First-principles data

| compound | case | functional | remark | most stable charge state [e] |
|---|---|---|---|---|
| interstitially incorporated Ge in amorphous Zr2Al2O7 | Fermi level at mid-gap | r2SCAN | not checked against measurements; a learned potential made the glass | 2 |
| interstitially incorporated In in amorphous WO3 | Fermi level at mid-gap | HSE06 on r2SCAN geometries | not checked against measurements; a learned potential made the glass; this method may prefer other sites | 3 |